tetragonal (P42/nmc) HfO2 with Mg on 6.25% of the cation sites and Mo on 6.25% of the cation sites, stress-free, one quasi-random Hf28Mg2Mo2O64 cell by r2SCAN (remark: not checked against measurements; the tetragonal cell is distorted, and is tetragonal only on average) → shortest edge of the pseudocubic cell 5.066 Å, middle edge of the pseudocubic cell 5.071 Å, longest edge of the pseudocubic cell 5.188 Å
freestanding (101)-oriented HfO2 thin film 8 cation layers thick, cut from the ferroelectric orthorhombic Pca2_1 phase, polar axis c, at -1.5% biaxial strain, bare by r2SCAN on r2SCAN+rVV10 geometries (remark: not checked against measurements; includes the effect of the field from its faces' net charge; it may have no barrier to the lower form; only metastable) → excess energy per surface area (mean of both faces, relative to the equally strained crystal) 2.138 J/m², energy relative to the bulk monoclinic (P21/c) phase without strain 677.1 meV per cation
Mo3Si (Pm-3n), interstitial P, another low site, P next to 1 Si and 5 Mo, 1.42 Å from the nearest ideal Si site by r2SCAN → Bader charge of P -1.30 e, Bader volume of P 14.2 Å³
clean Ir(111), ordered monolayer of the carboxylic acid C12H25NO2 (R-COOH → RCOO* + ½ H2, R = 11-aminoundecyl) by rev-vdW-DF2 (remark: not checked against measurements; a thicker slab probably binds a little more strongly; a small difference, which magnifies errors) → reaction energy per added molecule (on going from 3.93 to 4.49 per nm², negative if favourable) -1.9 eV, reaction energy per added molecule (on going from 4.49 to 5.24 per nm², negative if favourable) -1.1 eV
V_O with added S near the a-Al2O3/a-InGaZn4O7 interface, 0.1 Å into the amorphous Al2O3 from interface 1 by HSE06 (remark: one site in one model; the defect moves or rebonds away from this site; its depth differs with its charge) → net spin moment (charge state +6) 0.00 μB, length of the S atom's shortest bond, to O (charge state +6) 1.475 Å, intrinsic atomic orbital (IAO) charge of the S atom (charge state +6) 1.67 e
amorphous multicomponent oxide with In, Ga and Zn cations in a mole ratio of 3:2:1, O atom (bonded to 2 In and 1 Ga; 2.67 Å from the defect) at an O vacancy holding two H (charge 0; as two H on metals; the missing O was bonded to 1 In and 2 Ga; nearest metals Ga at 2.1 Å, In at 2.1 Å, Ga at 2.4 Å, Ga at 3.2 Å and In at 3.7 Å) by HSE06 on r2SCAN geometries (remark: such values missed their lab check; a learned potential made the glass) → quadrupole coupling C_Q of ¹⁷O 4.52 MHz
amorphous multicomponent oxide with In, Ga and Zn cations in a mole ratio of 1:4:1, O atom (bonded to 1 In and 2 Ga; 2.95 Å from the defect) at an O vacancy holding one H (charge -1; as H on metal; the missing O was bonded to 1 In, 2 Ga and 1 Zn; nearest metals Ga at 1.7 Å, Zn at 2.1 Å, In at 2.3 Å, Ga at 2.6 Å and Ga at 3.4 Å) by LAK on r2SCAN geometries (remark: such values missed their lab check; a learned potential made the glass; metals trap two of the electrons, and in HSE06 such forms are almost never as stable as charge +1; includes a lasting rearrangement of the glass) → quadrupole coupling C_Q of ¹⁷O 5.81 MHz
CH3CC adsorbed on the Al-terminated Ni2Al3(10-11) surface by rev-vdW-DF2 → net Bader charge on the adsorbate -2.40 e, work function change on adsorption (one adsorbate per 1.21 nm²) -0.12 eV, highest harmonic wavenumber of the adsorbate 2985 cm-1
monoclinic ZrO2 (P21/c), N on O's site next to Y on Zr's site, charge -1, spin 1/2, on the O site with 4 Zr at a mean 2.21 Å, about C1 symmetry, nucleus: Zr with 6 O at 2.07 to 2.25 Å and 1 N at 2.25 Å, 2.25 Å from the atom with the most spin by DD-PBE0 on HSE06 geometries (remark: this charge is never the stable one; the isotropic part is numerically unsure by about 3 MHz; the isotropic part lacks core polarization) → isotropic ⁹¹Zr hyperfine coupling a 9.98 MHz
(100)-cut slab of B1-AlN (Fm-3m) with 8 cationic layers and vacuum on both sides, 2×2 cell, with 2 H2O taken up on each face per 32 Å² cell by r2SCAN+rVV10 (remark: not checked against measurements; it may have no barrier to the lower form; only metastable) → mean bond length of N bound to 4 cations (at the surface) 1.93 Å, mean Bader charge of N bound to 4 cations (at the surface) -2.36 e, mean bond length of NH2 bound to 2 cations (at the surface) 1.90 Å, mean Bader charge of NH2 bound to 2 cations (at the surface) -0.85 e, mean bond length of O bound to 4 cations (at the surface) 1.94 Å, mean Bader charge of O bound to 4 cations (at the surface) -1.72 e
reaction Rh(acac)(CO)2(g) → Rh(s) + CH2C(OH)CHCO(g) + 1/2 C2H2(g) + 2 CO(g) + H2(g), acac: acetylacetonate by optB88-vdW//rev-vdW-DF2 (remark: this method missed its lab check, putting depositions too far uphill) → electronic reaction energy 5.03 eV, reaction free energy with each gas at 1 bar (200 °C) 2.15 eV, reaction free energy with each gas at 1 bar (300 °C) 1.63 eV, reaction free energy with each gas at 1 bar (400 °C) 1.12 eV
the gas-phase abstraction Al(CH3CH(CH3)O)(CH3)2 + NH2 → Al(CH3CH(CH3)O)(CH2)(CH3) + NH3 by transition-state theory with Eckart tunneling on PBE0-D3(BJ)//ωB97X-D3(BJ) (remark: overstated, as the saddle lies below the reactants) → log10 of the rate constant in cm³ molecule⁻¹ s⁻¹ (100 °C, high-pressure limit) -9.8, log10 of the rate constant in cm³ molecule⁻¹ s⁻¹ (200 °C, high-pressure limit) -10.6, log10 of the rate constant in cm³ molecule⁻¹ s⁻¹ (300 °C, high-pressure limit) -11.1, log10 of the rate constant in cm³ molecule⁻¹ s⁻¹ (400 °C, high-pressure limit) -11.5
gaseous Ru(thd)3, from the crystal with space group C2/c, 4 formula units per primitive cell, hypothetical packing copied from the Sc analogue, an ordered model of a disordered crystal by rev-vdW-DF2 → dipole moment 0.73 D, mean Ru-O bond length 1.995 Å
polar orthorhombic (Pca21) HfO2 with Y on 6.25% of the cation sites and compensating vacancies on 1.56% of the O sites, (001) film at +1% biaxial strain, one quasi-random Hf30Y2O63 cell, uniform polarization reversal with the polar and spacer layers swapping roles by LDA (remark: not checked against measurements) → switching barrier 43.4 meV per formula unit, energy of the reversed state relative to the start, with the dopants left in place 15.2 meV per formula unit, spontaneous polarization (half the charge switched along c) 49.0 μC/cm²
tantalum carbide (Ta2C) (No. 164), interstitial Sn diffusion by PBEsol on r2SCAN geometries (remark: not checked against measurements) → migration barrier (within the (001) plane) 3.15 eV, upper bound on the migration barrier (in all three dimensions) 4.18 eV, solution energy at the highest saddle (against bulk Sn) 11.41 eV
interstitial H near the interface of SiO2 on relaxed Si0.75Ge0.25(001), 5.8 Å into the amorphous SiO2 from interface 2, bonded to 1 O at charge +1, bonded to 1 Si at charge -1 by HISS (remark: one site in one model; one charge is only metastable; its depth differs with its charge; the same calculation in HSE06 missed its lab check) → transition level above valence band of Si0.75Ge0.25 (+1/0) 1.31 eV
bare (101) surface of anatase TiO2, C atom (bonded to 2 F and C; one of 2 alike) of intact adsorbed hexafluorobutadiene, coverage 0.86 per nm² by PBEsol ΔSCF on r2SCAN+rVV10 geometries (remark: its lab check passed, but had no case like this; at best metastable, as a reacted form is lower; less sure, as electrons probably drifted into a level that the hole pulls down) → core-level C 1s binding energy (from the vacuum level of the adsorbate-free surface, calibrated to one measured line) 295.63 eV
amorphous InGaO_x (In/Ga = 1/5), O atom (neighbours Ga at 1.93 Å (which has 4 O), Ga at 2.17 Å (6 O), In at 2.21 Å (6 O), In at 2.22 Å (5 O)), defect-free, quenched sample 2, 1 eV broadening, energy scale calibrated to ZnO's measured peak by r2SCAN with half a core hole (remark: not checked against measurements; a learned potential made the glass) → peak cross-section of the O K-edge absorption (1st of 3 peaks) 1.11 Mb, peak cross-section of the O K-edge absorption (2nd of 3 peaks) 1.02 Mb, peak cross-section of the O K-edge absorption (3rd of 3 peaks) 1.06 Mb
h-BN, B vacancy, net spin 1 μB at charge -2 and 0 μB at charge -3, in a metastable form at charge -2 by HISS (remark: an unsure charge correction) → mass-weighted displacement ΔQ between the charge states (-2/-3) 4.72 amu^½ Å, largest displacement of an atom between the charge states (-2/-3) 0.84 Å
amorphous multicomponent oxide with In, Ga and Zn cations in a mole ratio of 4:1:1, O atom (bonded to 3 In and 1 Ga; to 2 In and 2 Ga without the defect; 2.36 Å from the defect) at an O vacancy (charge +2; the missing O was bonded to 3 In; nearest metals In at 2.3 Å, In at 2.5 Å, In at 2.8 Å, In at 3.0 Å and In at 3.1 Å) by LAK on r2SCAN geometries (remark: such values missed their lab check; a learned potential made the glass) → quadrupole coupling C_Q of ¹⁷O 3.29 MHz
amorphous Al3O3N, reaction Al-O + HCl → Al-Cl + H-O of one molecule with one Al-O bond, at one 1.7 Å bond picked for a low product, with the attacked Al bonded to 4 O, and the leaving O to 2 Al at an angle of 166° to the bond by PBE0-D3(BJ) on r2SCAN+rVV10 geometries (remark: a learned potential made the glass; the molecule falls apart with no barrier; the attacked bond doesn't fully break) → calculated gap of the cell at Γ (in the product) 5.59 eV
Ru(0001), with a full layer of H in fcc hollows, C atom (in a molecule with no bond to the surface; bonded to H and 2 C; one of 5 alike) of intact adsorbed benzaldehyde, coverage 0.99 per nm² by r2SCAN+rVV10 → bond length C-H 1.08 Å, shortest bond length C-C 1.38 Å, longest bond length C-C 1.40 Å, height above the adsorbate-free surface's top heavy atom 3.7 Å
gallium nitride (GaN) (No. 216) by r2SCAN → lattice constant a 4.504 Å; vs expt.: a = 4.5 Å (cubic)
a bilayer of PtSSe (S-Pt-Se from the bottom) on PtSSe (Se-Pt-S from the bottom) in AcB CbA stacking, sites lettered from the bottom, anions in capitals by HSE06 on r2SCAN+rVV10 geometries (remark: not checked against measurements) → valence band maximum relative to the vacuum above (at 0.25 of the way from Γ to K) -5.640 eV, share of the valence band maximum on layer 1 from the bottom 50 %, share of the valence band maximum on layer 2 from the bottom 50 %, conduction band minimum relative to the vacuum above (at 0.50 of the way from Γ to M) -4.065 eV, share of the conduction band minimum on layer 1 from the bottom 50 %, share of the conduction band minimum on layer 2 from the bottom 50 %